DFT results

Crystal & Space group & Method & Formation energy from the elements [eV atom⁻¹] & lab value \\
\hline
BiGeI & R$\bar{3}$m & rev-vdW-DF2 & -0.07 & - \\
Na2MgF4 & Pbca & r2SCAN+rVV10 & -3.36 & - \\
MgCd2MoO6 & R3 & r2SCAN & -1.95 & - \\
CuNbCl$_{3}$F$_{3}$ & R3 & r2SCAN+D4 & -2.07 & - \\
MgZnGa & Pnma & r2SCAN & -0.13 & - \\
La$_{3}$SbO$_{6}$ & Cmc2$_{1}$ & HSE06 & -2.95 & - \\
Pd$_{2}$PtH$_{2}$ & P$\bar{3}$m1 & r2SCAN & -0.05 & - \\
RbSbSeS & Cc & r2SCAN+rVV10 & -0.82 & - \\
Li$_{2}$BaMg$_{2}$Si$_{2}$ & R$\bar{3}$m & r2SCAN+rVV10 & -0.37 & - \\
NaMo2S4 & Pnnm & r2SCAN & -0.94 & - \\
Na$_{3}$B$_{7}$O$_{12}$ & P$\bar{1}$ & r2SCAN & -2.55 & - \\
YPaIr$_{2}$Ge$_{4}$ & Immm & r2SCAN & -0.80 & - \\
CsGeAs$_{3}$O$_{6}$ & R3 & r2SCAN & -1.40 & - \\
1T-PdSe$_{2}$ & - & r2SCAN+rVV10 & -0.32 & - \\
2H-LiNbSe$_{2}$ & P6$_{3}$/mmc & HSE06 & -1.25 & - \\
NaLiSiO$_{3}$ & Cc & r2SCAN & -2.64 & - \\
LuRhC$_{2}$ & Amm2 & r2SCAN & -0.38 & - \\
KNaSiF6 & F-43m & r2SCAN & -3.37 & - \\
Y$_{2}$InH$_{2}$ & I4/mmm & r2SCAN & -0.77 & - \\
LiSn & Imma & r2SCAN & -0.31 & LiSn (ζ): formation enthalpy = -70.2 kJ/mol \\
MgPtGe & F-43m & PBEsol & -0.57 & - \\
SrMg4Ga3 & P4/mmm & PBEsol & -0.26 & - \\
W2B2Se5S & P3m1 & rev-vdW-DF2 & -0.43 & - \\
CeRuAsN & P4/nmm & r2SCAN & -1.17 & - \\